## Si-doped Σ7 (321)[-111] symmetric tilt grain boundary in bcc Mo, substitutional at a Mo site 2.9 Å from the GB plane, one solute per 0.93 nm²
r2SCAN results
remark: this method missed its lab check
segregation energy from a substitutional site in bulk Mo (negative if bound): -0.19 eV